Task: estimate the DFT-r2SCAN result for Ca₆Ni₂Ag (Immm).
Answer: ρλ product along the least favorable axis 28.0 ×10⁻¹⁶ Ω m²

Q: What does DFT-r2SCAN give for Y6CuS4 (Cmcm)?
A: The ρλ product along the least favorable axis is 36.6 ×10⁻¹⁶ Ω m².

Q: What does DFT-r2SCAN give for NdGa2 (P6/mmm)?
A: The ρλ product along the least favorable axis is 19.1 ×10⁻¹⁶ Ω m².

Q: What does DFT-r2SCAN give for PtSb (P21/m)?
A: The ρλ product along the least favorable axis is 12.4 ×10⁻¹⁶ Ω m².

Q: What does DFT-r2SCAN give for La₂Pt₄AlSn₃ (P4̄m2)?
A: The ρλ product along the least favorable axis is 40.3 ×10⁻¹⁶ Ω m².

Q: What does DFT-r2SCAN give for Sc₂HfNiIr₂Al₃ (Amm2)?
A: The ρλ product along the least favorable axis is 31.8 ×10⁻¹⁶ Ω m².

Q: What does DFT-r2SCAN give for Ba2Rh2Cu (Immm)?
A: The ρλ product along the least favorable axis is 53.0 ×10⁻¹⁶ Ω m².

Task: estimate the DFT-r2SCAN result for CaSc2Pd2 (P4/mbm).
Answer: ρλ product along the least favorable axis 17.1 ×10⁻¹⁶ Ω m²